Computed values

Crystal  Symmetry  Case  Theory  Size of cubic forces relative to harmonic forces in per cent for classical thermal motion  Percentage contribution of four-phonon processes to the scattering of heat-carrying phonons  Percentage contribution of tunneling to thermal conductivity
RbBiS₂  R3̄m  at 300 K  r²SCAN+rVV10  22  16  11
LiFeCr₄O₈  F4̄3m  at 600 K  r²SCAN+U  21  9  3
ordered In₀.₂Ga₀.₈Sb  R3m  at 300 K  r²SCAN+rVV10  17  21  1
d-type potassium copper fluoride  -  at 300 K  r²SCAN  25  23  18
hexagonal perovskite rubidium magnesium hydride  -  at 300 K  r²SCAN  20  7  4
Ba₃InS₄Cl  I4/mcm  at 300 K  r²SCAN+rVV10  20  23  32
CuGa₂AsS₂  I4̄m2  at 300 K  r²SCAN  19  13  1
perovskite CuSeO3  Pnma  at 600 K  r²SCAN  23  11  16
zinc-blende gallium antimonide  F4̄3m  at 300 K  r²SCAN+rVV10  17  22  0.00
GdF3  Pnma  at 600 K  r²SCAN  22  9  24
NdB3O6  C2/c  at 600 K  r²SCAN  17  17  20
K₃VBr₆  R3̄c  at 300 K  r²SCAN+U+rVV10  25  12  29
CsMnP  P4/nmm  at 600 K  r²SCAN+rVV10  29  18  4
Ba₃Fe₂O₅Te  P4/mmm  at 300 K  r²SCAN  16  7  14
CaAl₂Sb₂O₇  R32  at 300 K  r²SCAN  16  7  4
AgGaSnSe₄  I4̄  at 300 K  r²SCAN+rVV10  20  20  3
orthorhombic lanthanum ferrite  -  at 600 K  r²SCAN+U  20  12  26
CsCl-type cesium iodide  Pm3̄m  at 300 K  r²SCAN+rVV10  29  38  3
Ta₂O₅ (tantalum pentoxide)  Pmmn  at 600 K  r²SCAN  20  17  14
CdSe  P63/m  at 300 K  r²SCAN+rVV10  25  34  12
R-niobium pentoxide  C2/m  at 300 K  r²SCAN  14  9  4
Mo6Co7  R-3m  at 300 K  r²SCAN  12  6  2
double perovskite Ca₂InSbO₆  -  at 600 K  r²SCAN  22  20  28
Tl₂MnSnTe₄  I4̄2m  at 300 K  r²SCAN+rVV10  22  30  18